1. a single C adatom on Ru(0001): transition-state theory on RPBE with r²SCAN+rVV10's prefactor (remark: the same calculation in r2SCAN+rVV10 missed its lab check on barriers) single-path hopping rate in the most favorable direction at 25 °C 3.0 s⁻¹, single-path hopping rate in the most favorable direction at 100 °C 1000 s⁻¹, single-path hopping rate in the most favorable direction at 250 °C 770000 s⁻¹, single-path hopping rate in the most favorable direction at 400 °C 3e+07 s⁻¹
2. single Ru atom adsorbed on a pseudomorphic Ni bilayer on Cu(111): transition-state theory on r²SCAN+rVV10 with PBEsol's prefactor (remark: not checked against measurements; the added element's arrangement is assumed) single-path hopping rate in the most favorable direction at 25 °C 5.4e+10 s⁻¹, single-path hopping rate in the most favorable direction at 100 °C 1.2e+11 s⁻¹